| Compound | Space group | System | Method | Result |
|---|---|---|---|---|
| Al2O7SiSr2 | P2_1 | - | r²SCAN | field gradient Vzz (Si) -2.56 ×10²¹ V/m²; field gradient's asymmetry (Si) 0.13 |
| AgPS | Pnma | - | r²SCAN | mean Bader basin volume (Ag) 21.4 Å³; mean Bader basin volume (P) 17.3 Å³; mean Bader basin volume (S) 23.6 Å³ |
| RuSe2Y4 | Cmcm | - | r2SCAN+rVV10 | volume 25.2 Å³ per atom |
| Hf5N5Sc | C2/m | - | r²SCAN | mean Bader charge (Sc) 1.77 e; mean Bader charge (Hf) 1.63 e; mean Bader charge (N) -1.99 e |
| PVZr | P4/nmm | - | r²SCAN | states at the Fermi level per eV per atom of its element (Zr 4d) 0.66; states at the Fermi level per eV per atom of its element (V 3d) 0.93; states at the Fermi level per eV per atom of its element (P 3p) 0.096 |
| Br6Cs3Yb | P4_2/m | - | r2SCAN+rVV10 | mean Bader charge (Cs) 0.85 e; mean Bader charge (Yb) 1.94 e; mean Bader charge (Br) -0.75 e |
| C17H18N2O2 | P-1 | - | r2SCAN+rVV10 | nearest neighbours (C–H) 1.08 Å; nearest neighbours (C–O) 1.23 Å; nearest neighbours (C–N) 1.35 Å; nearest neighbours (C–C) 1.36 Å |
| GdGeNiSi | Cmcm | 155Gd nuclear gamma resonance (NGR) spectrum | r²SCAN | isomer shift against a source in SmPd3 (Gd) 0.61 mm/s; quadrupole coupling (Gd) 2.72 mm/s; field gradient Vzz (Gd) 6.17 ×10²¹ V/m²; field gradient's asymmetry (Gd) 0.66 |
| Al2C2Cr3V | P3m1 | - | r²SCAN | elastic constant (C11) 337 GPa; elastic constant (C12) 61.0 GPa; elastic constant (C13) 76.5 GPa; elastic constant (C33) 319 GPa; elastic constant (C44) 134 GPa; elastic constant (C14) -1.8 GPa |
| GeSb2SeY4 | P2/m | - | r2SCAN+rVV10 | elastic constant (C44) 59.6 GPa; elastic constant (C55) 59.1 GPa; elastic constant (C66) 44.4 GPa; elastic constant (C15) -20.7 GPa; elastic constant (C25) 19.7 GPa; elastic constant (C35) -2.3 GPa |
| Ni4Pt7Ti | P-1 | - | r²SCAN | sizes of spin moments (with spin-orbit coupling, Ti) 0.18 μB; sizes of spin moments (with spin-orbit coupling, Ni) 0.81 μB; net spin moment (with spin-orbit coupling) 4.16 μB per formula unit |
| As4HfNi4V2 | Pm | - | HSE06 | calculated band gap 0.00 eV |
| Ca3Ga2Pt4 | C2/m | - | r²SCAN | volume 21.0 Å³ per atom |
| Nb2O9Sr4 | P1 | - | r²SCAN | formation energy -3.15 eV per atom |
| La2Mg4PdRu | Amm2 | 99Ru nuclear gamma resonance (NGR) spectrum | r²SCAN | isomer shift against Ru metal (Ru) -0.29 mm/s; quadrupole coupling (Ru) 0.98 mm/s; field gradient Vzz (Ru) 12.6 ×10²¹ V/m²; field gradient's asymmetry (Ru) 0.56 |
| Cl6Cs2TiTl | P-1 | - | r2SCAN+U+rVV10 | field gradient Vzz (Cs) 1.76 ×10²¹ V/m²; field gradient's asymmetry (Cs) 0.24; quadrupole coupling size (Cs) 0.146 MHz; highest NQR line (Cs) 0.031 MHz; field gradient Vzz (Tl) 2.91 ×10²¹ V/m²; field gradient's asymmetry (Tl) 0.48 |